Compound  System  Functional  Remark  Result
bare W(110) slab  reaction MoCl5 → MoCl4* + Cl* at a full inhibitor layer of (3-aminopropyl)triethoxysilane (bound by APTES → SiC7H18NO2* + C2H5O*; 1.3 per nm²), supercell area of 1.48 nm²  r2SCAN+rVV10  not checked against measurements; from a constrained structure, not a true saddle; the reference layer relaxed to a lower form  transition-state energy relative to the separated reactants -4.65 eV; change in transition-state energy on inhibition, inhibited minus uninhibited, most favourable site on each surface 2.11 eV
amorphous HfO2 with 6.7 OH/nm²  reaction O-H* + Hf(OiPr)4 → O-Hf(OiPr)3* + iPrOH (Hf(OiPr)4 = tetraisopropoxohafnium) at a full inhibitor layer of bis(dimethylamino)dimethylsilane (bound by SiMe2(NMe2)2 + H* → SiC4H12N* + C2H7N; 1.7 per nm²), supercell area of 1.19 nm²  r2SCAN+rVV10  not checked against measurements; a surface atom is drawn up, over an unknown barrier; one patch of a glass that a learned potential made; the top may be a constrained point on the way into the layer  transition-state energy relative to the separated reactants 0.33 eV; change in transition-state energy on inhibition, inhibited minus uninhibited, most favourable site on each surface 3.01 eV
bare TiN(100) slab  reaction RuCpEt(CO)2 → Ru(C5H5)Et(CO)* + CO* (RuCpEt(CO)2 = dicarbonyl(cyclopentadienyl)(ethyl)ruthenium) at a full inhibitor layer of aniline (bound by aniline → C6H6N* + ½ H2; 4.5 per nm²), supercell area of 1.78 nm²  optB88-vdW//r2SCAN+rVV10  not checked against measurements; from a constrained structure, not a true saddle  transition-state energy relative to the separated reactants 3.27 eV; activation energy E_a referenced to the adsorbed state 3.87 eV; change in transition-state energy on inhibition, inhibited minus uninhibited, most favourable site on each surface 3.76 eV
amorphous SiO2 with 4.1 OH per nm²  reaction O-H* + CCTBA → O-Co2(CO)6(C6H10·H)* (CCTBA = dicobalt hexacarbonyl tert-butylacetylene) at a full inhibitor layer of (dimethylamino)trimethylsilane (bound by SiMe3(NMe2) + H* → SiC3H9* + C2H7N; 2.8 per nm²), 1.45 nm² cell  optB88-vdW//r2SCAN+rVV10  not checked against measurements; a structure isn't fully relaxed; from a constrained structure, not a true saddle; one patch of a glass that a learned potential made; other bonds change too; the slab has a lower form  transition-state energy relative to the separated reactants 3.32 eV; activation energy E_a referenced to the adsorbed state 4.23 eV; change in transition-state energy on inhibition, inhibited minus uninhibited, most favourable site on each surface 3.28 eV
bare Ru(0001) slab  reaction SiH2(NEt2)2 → C8H21N2Si* + H* (by C-H scission; SiH2(NEt2)2 = bis(diethylamino)silane) at a full inhibitor layer of butanethiol (bound by BuSH → C4H9S* + ½ H2; 5.7 per nm²), less one molecule per cell,, supercell area of 1.57 nm²  optB88-vdW//r2SCAN+rVV10  not checked against measurements; an unconfirmed saddle  transition-state energy relative to the separated reactants 0.53 eV; activation energy E_a referenced to the adsorbed state 1.43 eV; change in transition-state energy on inhibition, inhibited minus uninhibited, most favourable site on each surface 3.33 eV